First-principles data

## SSeSi(100) [P21/c], outermost layer Se, subsurface S
r2SCAN+rVV10 results
surface energy per unit area: 0.11 J/m^2

## GeSc4Te4(101) [C2/m], outermost layer ScTe2 (out of GeSc4Te4), subsurface Sc3GeTe2 (out of GeSc4Te4) and GeSc4Te4
r2SCAN+rVV10 results
outward shift δz of outer Sc atoms with respect to mid-slab: -0.18 Å

## V4Co5Sb5 [I-4], (120) surface, ending in V4Co5Sb5 over V4Co5Sb5
DFT-r2SCAN results
outward shift δz of outer V atoms with respect to mid-slab: -0.18 Å

## Ca3OSi [Pnma], vanadium replacing Ca, site 4c at -0.0 0.25 0.04, in the growth that favours it most
r2SCAN with HSE06 band edges results
formation energy E_f of the defect with charge +1 for a Fermi level at the top of the valence band: 2.23 eV
formation energy E_f of the defect with charge 0 for a Fermi level at the top of the valence band: 1.96 eV
formation energy E_f of the defect with charge -1 for a Fermi level at the top of the valence band: 2.87 eV

## dimolybdenum carbide(100) [Pnnm], outermost layer C, subsurface 2 Mo and, on the other side, outermost layer 2 Mo, subsurface C
DFT-r2SCAN results
surface energy averaged over both terminations: 3.32 J/m^2
directionally averaged mean tensile surface stress f: 0.4 N/m

## BaLa2O5Pd [P4/mbm], N replacing O, site 8k at 0.36 0.86 0.24, in the growth that favours it most
r2SCAN with HSE06 band edges results
defect formation energy at mid-gap: 3.07 eV

## orthorhombic palladium diselenide, Pd/Se site exchange, charge: 0
r2SCAN+rVV10 results
energy cost of swapping two nearby atoms: 2.46 eV

## F6PtZn [R-3], neutral missing F atom, F-rich
DFT-r2SCAN results
formation energy of the unrelaxed defect: 3.95 eV
total magnetic moment change ΔM: 1 Bohr magnetons

## GaPt5Ti(001) [P4/mmm], outermost layer a half layer of Ga, subsurface 2 Pt
DFT-r2SCAN results
surface energy per unit area: 1.79 J/m^2

## BaMnO7P2(001) [P-1], outermost layer BaO, subsurface PO2
r2SCAN+U results
energy of occupied surface states above the valence band maximum: 0.53 eV
half the trace of the surface stress tensor (tensile positive): -0.4 N/m

## Heusler Ni2NbGa [Fm-3m], (100) surface, ending in half a plane of Ni over NbGa
DFT-r2SCAN results
half the trace of the surface stress tensor (tensile positive): 2.7 N/m

## diamond cubic silicon [Fd-3m], Sn–Sn complex (Sn_{Si}–Sn_{Si})
DFT-r2SCAN results
complex binding energy (Sn_{Si}⁰ + Sn_{Si}⁰ ⇌ (Sn_{Si}-Sn_{Si})⁰, energy cost of separating the pair): -0.09 eV